amorphous Si0.84Mg0.16O0.42N0.94 by r2SCAN+rVV10 (remark: a learned potential made the glass; this method failed its lab check; its conductivities tend to be low) => 100 K thermal conductivity by the Allen-Feldman (AF) method 0.477 W m-1 K-1, 150 K thermal conductivity by the Allen-Feldman (AF) method 0.758 W m-1 K-1, 200 K thermal conductivity by the Allen-Feldman (AF) method 0.970 W m-1 K-1, 250 K thermal conductivity by the Allen-Feldman (AF) method 1.13 W m-1 K-1, 400 K thermal conductivity by the Allen-Feldman (AF) method 1.41 W m-1 K-1, 500 K thermal conductivity by the Allen-Feldman (AF) method 1.51 W m-1 K-1
amorphous Si68Ca25Zr7 oxynitride with 5% N by r2SCAN+rVV10 (remark: a learned potential made the glass) => mean Z*_Ca 2.38 e, mean Z*_N -2.06 e, mean Z*_O -1.78 e, mean Z*_Si 3.17 e, mean Z*_Zr 4.34 e
amorphous Hf60Y34Nb6 oxide by r2SCAN+rVV10 (remark: a learned potential made the glass) => mean Z*_Hf 4.89 e, mean Z*_Nb 5.54 e, mean Z*_O -2.47 e, mean Z*_Y 3.90 e
amorphous Al2O3, Si on Al's site, mean over sites by HSE06 (remark: this method failed its lab check; a learned potential made the glass) => (+/0) defect level above the top of the valence band 5.24 eV, donor ionization energy (+/0) 0.23 eV, acceptor ionization energy (0/−) 4.28 eV, (0/−) defect level below the bottom of the conduction band 1.19 eV, (+/−) defect level above the top of the valence band 4.76 eV, (+/−) defect level below the bottom of the conduction band 0.71 eV